Calculated properties

Formula & Symmetry & Method & Remark & Relative energy vs. the Pmm2 polymorph [meV/atom] \\
\hline
Pb2SnTiO6 & Fm-3m & DFT (PBE) & - & 21.61 \\
TiZrPb2O6 & P4mm & DFT (PBEsol) & - & -9.31 \\
TiHfPb2O6 & R3m & PBE+U & doubtful: it includes the strain energy of another functional's geometry & -1.38 \\
Ta2O5 & Cmmm & LAK & doubtful: it includes the strain energy of another functional's geometry & -31.17 \\